sX-LDA predicts that a sheet of Pb2Bi2S5 (two layers, turned 180°, S over S) has a calculated minimum direct band gap of 1.145 eV.
rev-vdW-DF2 predicts that a two-dimensional crystal of In2 S1 Se1 (bilayer, one layer rotated by 180°, S directly above Se) has a calculated minimum direct band gap of 1.216 eV.
HISS+SOC gives a two-dimensional crystal of At2 Pb1 (bilayer, one layer rotated by 180°, At directly above Pb) a calculated minimum direct band gap of 1.165 eV.